Task: estimate the rev-vdW-DF2 result for HfCp(NH)Cl2 adsorbed on Hf/N-terminated HfN(100).
Answer: shortest Hf-N distance (adsorbate Hf, surface N) 2.25 Å, nearest-neighbour distance from adsorbate Hf to surface Hf 3.13 Å, shortest C-Hf distance (adsorbate C, surface Hf) 2.87 Å, shortest Cl-Hf distance (adsorbate Cl, surface Hf) 2.54 Å, shortest N-Hf distance (adsorbate N, surface Hf) 2.05 Å and maximum Hf-C bond length within the adsorbate 2.57 Å